PBEsol ΔSCF on r2SCAN+rVV10 geometries predicts that a C atom (bonded to H and 2 C; C-C 1.38 to 1.43 Å) of intact adsorbed Pt(MeCp)Me3 on bare, unpassivated (110) GaAs (adsorbate coverage of 0.74 per nm²) (remark: not checked against measurements; partly dissociated, with a bond stretched by over 18%) has a core-level C 1s binding-energy shift (relative to C bonded to H, 2 C and Pt in gaseous Pt(MeCp)Me3, 1.41, 1.43 and 2.33 Å from its heavy neighbours) of -1.32 eV. harmonic transition-state theory on rev-vdW-DF2 predicts that Al(CH3)2ClI(ads) → Al(CH3)ClI(ads) + CH3(ads) on Al-terminated ZrAl3-type ZrAl3(110) (remark: this method missed its lab check on barriers) has a log10 of the forward rate constant in s⁻¹ (200 °C) of 2.0, a log10 of the forward rate constant in s⁻¹ (300 °C) of 3.9, a log10 of the forward rate constant in s⁻¹ (400 °C) of 5.2 and a log10 of the backward rate constant in s⁻¹ (300 °C, per site at unit coverages) of -0.3.